Simulation summary

[PBEsol on rescaled r²SCAN geometries] Al [Fm-3m], cleavage through a sheet of interstitial H in the (111) plane, 3.63 H per nm² or 1 per 4 primitive cells of the plane, neutral cell, cut between atomic planes 2.30 Å apart: change in the relaxed work of separation per H atom (its segregation energy from the crystal to the new surface, negative if it embrittles) = -0.52 eV, relative change in the relaxed work of separation (from the pure crystal's) = -15.4 %
[PBEsol on rescaled r²SCAN geometries] Cu [Fm-3m], cleavage through a sheet of interstitial H in the (110) plane, 2.77 H per nm² or 1 per 4 primitive cells of the plane, neutral cell, cut between atomic planes 1.26 Å apart: change in the relaxed work of separation per H atom (its segregation energy from the crystal to the new surface, negative if it embrittles) = -0.55 eV, relative change in the relaxed work of separation (from the pure crystal's) = -6.4 %